Formula & Symmetry & Case & Method & Remark & Result \\
\hline
C54 Si$_{2}$Ti & Fddd & (110) face, 4.1 Å slab & HSE06 & - & density of electronic states g(E) within roughly 0.2 eV on either side of the Fermi level 0.174 states/eV per atom \\
V3Mo & Cmcm & - & r2SCAN+SOC & - & density of electronic states g(E) within roughly 0.2 eV on either side of the Fermi level 1.294 states/eV per atom \\
PtZnIn & F-43m & (110) surface, 4.3 Å film & r²SCAN & - & density of electronic states g(E) within roughly 0.2 eV on either side of the Fermi level 0.325 states/eV per atom \\
MgYNiCu intermetallic & F$\bar{4}$3m & (110) face, 6.9 Å slab & LDA & - & density of electronic states g(E) within roughly 0.2 eV on either side of the Fermi level 0.675 states/eV per atom \\
FeNi2 & - & (001) film, about 9 Å thick, with Pt for the outermost Fe & HSE06 & - & density of electronic states g(E) within roughly 0.2 eV on either side of the Fermi level 0.230 states/eV per atom; degree of spin polarisation around E$_{F}$ -11.64 %; largest local magnetic moment (spin contribution) 3.397 μ_B \\
ScZnIn$_{2}$ intermetallic & Cmcm & (001) face, 9.9 Å slab & mBEEF & - & density of electronic states g(E) within roughly 0.2 eV on either side of the Fermi level 0.697 states/eV per atom \\
Ir$_{2}$ZnAl intermetallic & - & (110) film, thickness ≈ 13 Å, Co substituted for the outermost Ir & r²SCAN & doubtful & density of electronic states g(E) within roughly 0.2 eV on either side of the Fermi level 0.373 states/eV per atom \\
strontium rhodium oxide (SrRh$_{2}$O$_{6}$) & P$\bar{3}$1m & - & r²SCAN & - & density of electronic states g(E) within roughly 0.2 eV on either side of the Fermi level 0.487 states/eV per atom; degree of spin polarisation around E$_{F}$ -91.13 %; largest local magnetic moment (spin contribution) 0.919 μ_B \\
V$_{5}$Cr$_{4}$Ni intermetallic & P4/mmm & - & LDA & - & density of electronic states g(E) within roughly 0.2 eV on either side of the Fermi level 1.055 states/eV per atom \\
europium gold germanide (EuAu$_{2}$Ge$_{2}$) & I4/mmm & (100) face, 6.6 Å slab & HSE06 & - & density of electronic states g(E) within roughly 0.2 eV on either side of the Fermi level 0.468 states/eV per atom; degree of spin polarisation around E$_{F}$ -20.49 %; largest local magnetic moment (spin contribution) 7.003 μ_B \\
Nb4B2SnGe & P-6m2 & (11-20) surface, 4.9 Å film & HSE06 & doubtful & density of electronic states g(E) within roughly 0.2 eV on either side of the Fermi level 0.315 states/eV per atom \\
Ge$_{3}$NbSiTi & C2 & - & mBEEF & - & density of electronic states g(E) within roughly 0.2 eV on either side of the Fermi level 0.319 states/eV per atom \\
Mg3IrGa3Ge2 & P-62m & (10-10) surface, 17.7 Å film & r²SCAN & - & density of electronic states g(E) within roughly 0.2 eV on either side of the Fermi level 0.346 states/eV per atom \\
nickel indium antimonide (Ni$_{4}$InSb) & Cmcm & (110) face, 10.9 Å slab & v2-sregTM & - & density of electronic states g(E) within roughly 0.2 eV on either side of the Fermi level 0.705 states/eV per atom \\
Ti2TaGe6 & C222 & (001) surface, 6.7 Å film & r²SCAN & - & density of electronic states g(E) within roughly 0.2 eV on either side of the Fermi level 0.871 states/eV per atom \\
ruthenium platinum oxide (RuPtO$_{4}$) & P2$_{1}$/c & (010) face, 4.5 Å slab & r2SCAN+SOC & - & density of electronic states g(E) within roughly 0.2 eV on either side of the Fermi level 0.727 states/eV per atom \\
CaYPt$_{4}$Sn$_{2}$ intermetallic & P$\bar{6}$m2 & (11$\bar{2}$0) face, 4.5 Å slab & r²SCAN & doubtful & density of electronic states g(E) within roughly 0.2 eV on either side of the Fermi level 0.552 states/eV per atom \\
RuCo$_{3}$ intermetallic & P$\bar{6}$m2 & (11$\bar{2}$0) face, 3.8 Å slab & HISS & - & density of electronic states g(E) within roughly 0.2 eV on either side of the Fermi level 0.180 states/eV per atom; degree of spin polarisation around E$_{F}$ 38.09 %; largest local magnetic moment (spin contribution) 2.348 μ_B \\
lanthanum zinc arsenide (LaZn$_{2}$As$_{2}$) & - & (10-11) film, thickness ≈ 10 Å, indices referred to the ordered cell, Li substituted for the outermost Zn & r²SCAN & - & density of electronic states g(E) within roughly 0.2 eV on either side of the Fermi level 0.196 states/eV per atom \\
Zr2ZnAl & - & (010) film, about 8 Å thick (on the ordered crystal's own axes) & optB88-vdW & - & density of electronic states g(E) within roughly 0.2 eV on either side of the Fermi level 1.267 states/eV per atom \\
ordered Hf$_{1.5}$Zr$_{0.5}$CN & R3m & - & r2SCAN+SOC & - & density of electronic states g(E) within roughly 0.2 eV on either side of the Fermi level 0.222 states/eV per atom \\
NbPdZn$_{2}$ intermetallic & - & (110) film, thickness ≈ 8 Å, indices referred to the ordered cell, Ti substituted for the outermost Nb & HSE06 & - & density of electronic states g(E) within roughly 0.2 eV on either side of the Fermi level 0.340 states/eV per atom; degree of spin polarisation around E$_{F}$ -0.64 %; largest local magnetic moment (spin contribution) 1.444 μ_B \\
Ti$_{2}$Ga intermetallic & Cmcm & (001) face, 4.5 Å slab & r2SCAN+SOC & - & density of electronic states g(E) within roughly 0.2 eV on either side of the Fermi level 1.602 states/eV per atom \\
HfZrMoZn intermetallic & P4mm & (110) face, 7.1 Å slab & r²SCAN & doubtful & density of electronic states g(E) within roughly 0.2 eV on either side of the Fermi level 1.023 states/eV per atom \\